DFT results

At the DFT (r2SCAN) level, Ti2Mn4AlSi (titanium manganese aluminum silicide) (P4/mmm) (remark: the magnetic order is undecided) shows a magnetization M of 1.0 μB per atom.
At the r²SCAN+U+rVV10 level, Cl1 Co2 F3 (C2/m) shows a magnetization M of 0.1 μB per atom.
At the DFT (r2SCAN) level, TmFeRh2 intermetallic (Fm-3m) (remark: 4f moments left out) shows a magnetization M of 1.1 μB per atom.
At the DFT (r2SCAN) level, Al1 C2 Na1 O6 (R-3) shows a magnetization M of 0.0 μB per atom.
At the DFT (r2SCAN) level, Ti2GeWN6 (P-1) (remark: the magnetic order is undecided) shows a magnetization M of 0.0 μB per atom.
At the DFT (PBEsol) level, Bi1 Co1 La2 N3 Ti1 (P4/nmm) shows a magnetization M of 0.0 μB per atom.
At the DFT (r2SCAN) level, HfMo4C5 (R-3m) shows a magnetization M of 0.0 μB per atom.
According to r²SCAN+rVV10, SeO (P1) has a magnetization M of 0.0 μB per atom.
At the r²SCAN+U+rVV10 level, Sn2VO5 (tin vanadium oxide) (C2/c) shows a magnetization M of 0.0 μB per atom.
At the DFT (r2SCAN) level, Pd6C (palladium carbide) (C2/m) shows a magnetization M of 0.0 μB per atom.
At the DFT (r2SCAN) level, MnCoB3 (Cmcm) shows a magnetization M of 0.0 μB per atom.
At the DFT (r2SCAN) level, Sr2YBiO6 (strontium yttrium bismuth oxide) (Pn-3) shows a magnetization M of 0.0 μB per atom.
At the DFT (r2SCAN) level, F1 O4 Ru1 Y2 (I4/m) (remark: the magnetic order is undecided) shows a magnetization M of 0.0 μB per atom.
At the DFT (r2SCAN) level, Ge1 Ir2 O5 (Cc) shows a magnetization M of 0.0 μB per atom.
At the r²SCAN+rVV10 level, Pd2HfTaSe6 (palladium hafnium tantalum selenide) (Cm) shows a magnetization M of 0.0 μB per atom.
At the r²SCAN+rVV10 level, Zr2SnS6 (zirconium tin sulfide) (C2/m) shows a magnetization M of 0.0 μB per atom.
According to DFT (r2SCAN), CsLiSi2 (cesium lithium silicide) (Fd-3m) has a magnetization M of 0.0 μB per atom.
At the r²SCAN+U level, MnFe2O4 (manganese iron oxide) (P3m1) shows a magnetization M of 0.0 μB per atom. When MnFe2O4 (spinel, Fd-3m) is measured, the saturation moment per atom is 0.714 μB.
According to DFT (r2SCAN), TiMnH (titanium manganese hydride) (Pmma) has a magnetization M of 0.4 μB per atom.
According to DFT (r2SCAN), VPt2Al3 intermetallic (P-3m1) (remark: the magnetic order is undecided) has a magnetization M of 0.0 μB per atom.
According to r²SCAN+rVV10, hexagonal BaZrSe3 (P63/mmc) has a magnetization M of 0.0 μB per atom.
According to r²SCAN+U, As1 Fe3 O6 (R3) (remark: the magnetic order is undecided) has a magnetization M of 0.5 μB per atom.
At the DFT (r2SCAN) level, Y2RuO6 (P212121) shows a magnetization M of 0.0 μB per atom.
According to DFT (r2SCAN), O12 Ru2 Sr4 Te1 (C2/m) has a magnetization M of 0.0 μB per atom.
At the r²SCAN+rVV10 level, Au2IrWSe6 (gold iridium tungsten selenide) (C2/m) shows a magnetization M of 0.0 μB per atom.
According to hybrid DFT (HSE06), Ge1 Mg1 P2 (Pna21) has a magnetization M of 0.0 μB per atom.
At the DFT (r2SCAN) level, Nb4SiC3 (P63/mmc) shows a magnetization M of 0.0 μB per atom.
According to DFT (r2SCAN), HfFe2Pd5 intermetallic (I4/mmm) has a magnetization M of 0.9 μB per atom.
At the r²SCAN+rVV10 level, IrO3 (iridium oxide) (R-3c) shows a magnetization M of 0.0 μB per atom.
According to DFT (r2SCAN), W3Pb intermetallic (C2/m) has a magnetization M of 0.0 μB per atom.
At the DFT (r2SCAN) level, Gd1 N4 Nb1 Si1 (Pnma) (remark: the magnetic order is undecided) shows a magnetization M of 0.0 μB per atom.
At the r²SCAN+rVV10 level, WRh3As5 (tungsten rhodium arsenide) (P-6m2) shows a magnetization M of 0.0 μB per atom.